DFT results

Calculations on v_Ru^{×} in As2BaNiRu [I-4m2] (25 atoms per supercell, pure elements as reference) with PBEsol yield a formation energy E_f of 0.54 eV. Calculations on a neutral V-on-Mo antisite in VMoB4 [Pmmm] (24-atom cell, from the pure elements) with PW91 (remark: doubtful: it includes the strain energy of another functional's geometry) yield a formation energy E_f of -1.54 eV. With r²SCAN+rVV10, we obtain for a neutral Nb-on-W antisite in NbWSe4 [P-6m2] (24-atom cell, from the pure elements) a formation energy E_f of -1.16 eV. Calculations on v_N^{×} (next to 3 Mo and 3 Ti) in Al2MoN2Ti3 [P3m1] (32 atoms per supercell, pure elements as reference) with PBE yield a formation energy E_f of 2.13 eV. Calculations on Se_S^{×} (site 2 of 2) in S3SeSn6Te2 [P-1] (24 atoms per supercell, pure elements as reference) with SevenNet-0 (machine-learned potential) yield a formation energy E_f of -0.04 eV. Calculations on Mo_W^{×} (next to 4 S and 2 Se) in Mo2S5Se3W2 [Pm] (24 atoms per supercell, pure elements as reference) with PBE+D3(BJ) yield a formation energy E_f of -0.22 eV. Calculations on a neutral Ga vacancy in zinc-blende GaAs [F-43m] (32-atom cell, As-rich) with r2SCAN (remark: doubtful: it includes the strain energy of another functional's geometry) yield a formation energy E_f of 3.11 eV. With LDA, we obtain for a neutral Al-on-Y antisite in YScAlN3 [P3m1] (24-atom cell, from the pure elements) (remark: doubtful: it includes the strain energy of another functional's geometry) a formation energy E_f of 1.77 eV. With LDA, we obtain for N_i^{×} in boron nitride (BN) [P-6m2] (36-atom host supercell, N-rich regime) (remark: doubtful: it includes the strain energy of another functional's geometry) a formation energy E_f of 4.62 eV. Calculations on Te_Se^{×} (site 5 of 5) in Cd5HgSe5Te [P3m1] (36 atoms per supercell, pure elements as reference) with PBE (remark: doubtful: it includes the strain energy of another functional's geometry) yield a formation energy E_f of 0.60 eV. With MS2, we obtain for a neutral Ga vacancy (site 7 of 8) in Ga8Se7S [P1] (32-atom cell, from the pure elements) (remark: doubtful: it includes the strain energy of another functional's geometry) a formation energy E_f of 2.31 eV. With LDA, we obtain for Se_i^{×} in palladium diselenide (PdSe2) [Pbca] (24-atom host supercell, Se-rich regime) (remark: doubtful: it includes the strain energy of another functional's geometry) a formation energy E_f of 2.39 eV. With PBE, we obtain for a neutral O interstitial in hexagonal Na3Sb [P63/mmc] (24-atom cell, Na-rich) a formation energy E_f of -2.07 eV. With MACE-MPA-0 (machine-learned potential), we obtain for B_i^{×} in Au3Co [Pm-3m] (32-atom host supercell, Co-rich regime) a formation energy E_f of 0.37 eV. With WC, we obtain for a neutral N vacancy (next to 6 In) in ScInN2 [R-3m] (32-atom cell, from the pure elements) (remark: doubtful: it includes the strain energy of another functional's geometry) a formation energy E_f of 1.92 eV. With rSCAN, we obtain for a neutral Cu vacancy in Li2CuO2 [Immm] (25-atom cell, from the pure elements) (remark: doubtful: it includes the strain energy of another functional's geometry) a formation energy E_f of 1.19 eV.